{"compound": "vapor-phase conversion of NbHF₄ and SiH₄ into NbH₂F₃ and SiH₃F by exchange of ligands", "method": "PBE0-D3(BJ)//ωB97X-D3(BJ)", "remark": "not checked against measurements", "enthalpy of reaction at 298 K [kJ mol⁻¹]": 53.4}
{"compound": "bare Al(111)", "system": "ordered monolayer of the amine C6H7N (R-NH2 → RNH2*, R = phenyl), 4.84 molecules per nm², 2 per cell", "method": "BEEF-vdW on rev-vdW-DF2 geometries", "remark": "not checked against measurements; a thicker slab binds a little more weakly; not every molecule is bonded to the surface", "SAM formation energy per molecule vs the unfunctionalized surface and gas-phase precursor (negative if exothermic) [eV]": -0.48}
{"compound": "a-HfO₂/a-InGaZnO₄ stack", "system": "In atom (bonded to 3 O at 2.11 to 2.25 Å and 1 Ga at 2.64 Å; 3.3 Å from the defect's centre; 6.2 Å into the amorphous InGaZnO4 from the other interface) at an O vacancy with added 2 H (charge +2; 5.1 Å into the amorphous InGaZnO4 from the interface) in a stack", "method": "hybrid DFT (HSE06)", "remark": "one small model of the interface; includes a wider rearrangement of the stack; the passivant doesn't stay bonded at the defect", "q_IAO(In) in the ground state [e]": 0.88}
{"compound": "niobium trialuminide", "space_group": "I4/mmm", "system": "P at a vacancy trap on the Nb sublattice, P adjacent to 8 Al, relative to the defect-free crystal and gas-phase P2, pure Nb as reservoir for the removed Nb", "method": "DFT (r2SCAN)", "remark": "not checked against measurements", "solution energy E_sol excluding zero-point energy [eV]": 2.27, "solution energy E_sol including zero-point energy [eV]": 2.29}
{"compound": "Ti2Ni-type Mg₂Pd", "system": "r2SCAN-relaxed structure", "method": "PBEsol + Boltzmann transport with a constant mean free path", "remark": "the same calculation in r2SCAN missed its lab check", "ordinary low-field Hall coefficient RH at 295 K (negative for electrons) [×10⁻¹⁰ m³/C]": -1.27}
{"compound": "an extra H atom in amorphous Cu60Zr40", "system": "in one cell, at the highest saddle of the easiest endless path, with nearby atoms Cu 1.67, Zr 2.07, Zr 2.14, Zr 2.33 Å away, without zero-point energy", "method": "RPBE on rescaled r2SCAN geometries", "remark": "the same calculation in r2SCAN missed its lab check on diffusion barriers; for H in metallic glasses such barriers are mostly above the measured ones; a learned potential made the glass", "per-atom activation energy of the permeation coefficient with H₂ gas as the reference state [eV]": 0.08, "activation energy for diffusion [eV]": 0.76}
{"compound": "rearranged form of amorphous SiO2 with free OH, then modified (added HCl: 2.8 per nm²)", "system": "recoil ejection of H from the surface, kick along the outward normal to the H atom and not to its ligands, which has 1 H-Cl bond to the surface or its ligands and lies 0.90 Å below the highest atom, 1.45 nm² cell at 0 K, one trajectory after a recoil of 4.935 eV", "method": "r2SCAN molecular dynamics", "remark": "a learned potential made the glass", "polar emission angle as the H comes clear of the surface [degrees]": 37, "parallel kinetic energy E∥ of H on clearing the surface [eV]": 0.09, "instantaneous kinetic energy of the substrate atoms as the H breaks clear [eV]": 0.12, "greatest atomic displacement in the substrate at the instant the recoiling H escapes [Å]": 0.11}
{"compound": "H₂ on C-type (bixbyite) Y₂O₃(111) after fluorination to 3.1 bridging F per square nanometre", "system": "non-dissociative adsorption, θ = 0.52 nm⁻²", "method": "ωB97M-V//r2SCAN+rVV10", "remark": "not checked against measurements", "adsorption energy E_ads (negative = exothermic) [eV]": -0.17}
{"compound": "the aqueous cleavage of the Si-N bond of Si(OH)2F-NHSiH3 (a cluster model of silicon nitride) by H2PO4⁻", "system": "3 further explicit waters, etchant at 1 mol/L, associative path", "method": "ωB97M-V/SMD//B3LYP-D4", "remark": "this method missed its lab check", "Gibbs free energy change from the separated reactants to the product complex at 25 °C [kJ mol⁻¹]": -25.4}
{"compound": "second transition structure in the reaction where the HF₂⁻ anion cleaves the Si–N bond of SiF₃–NHSiF₃ (a molecular model of silicon nitride) in water", "system": "3 further explicit waters, etchant at 1 mol/L, associative path; at this point: 2 H transfers", "method": "ωB97M-V/SMD//B3LYP-D4", "bond order (Wiberg) of the Si–N linkage to the departing fragment": 0.70, "net atomic charge of the silicon centre from intrinsic atomic orbitals [e]": 1.99, "leaving-nitrogen IAO charge [e]": -1.23}
{"compound": "amorphous In-Zn oxide (In:Zn = 2:1)", "system": "O atom (bonded to 4 Zn; 3.57 Å from the defect) at interstitial H (charge -1; as a hydroxyl; nearest metals Zn at 2.4 Å, Zn at 2.5 Å, Zn at 2.5 Å, Zn at 2.6 Å and In at 3.0 Å)", "method": "DFT (r2SCAN)", "remark": "not checked against measurements; a learned potential made the glass; it may ionize in a larger cell; metals trap two of the electrons, and in HSE06 such forms are almost never as stable as charge +1; without the cell's charged background, about 0.2 eV higher per unit of positive charge; with the core hole its sign may differ", "O 1s BE shift (initial state only) vs. mean O BE of the defect-free film [eV]": -0.18, "initial-state O 1s core-level binding energy shift relative to the same atom in the defect-free structure [eV]": -0.13}
{"compound": "isolated Al adatom at the B-type step (triangular microfacet) on Au(111)", "method": "RPBE", "remark": "the same calculation in r2SCAN+rVV10 missed its lab check on metal adatoms; the adatom is metastable, as it's lower once it enters or rearranges the surface", "energy change on adsorbing a free atom at the step's foot (negative if bound) [eV]": -3.641}